α-In<sub>2</sub>Se<sub>3</sub> bilayer with inward-facing fourfold-coordinated sides along the AcBbA BcCaB → AcBbA CaAbC sliding path, at +2% biaxial strain, sites lettered from the bottom, anions in capitals by optB86b-vdW (remark: not checked against measurements; a layer's own planes slip at some shifts, so it may keep its form only by symmetry; sensitive to the choice of valence shells; a change to the β form may be easier than sliding) -> sliding barrier 24.16 meV per unit cell, sliding barrier per area 1.637 meV/Å²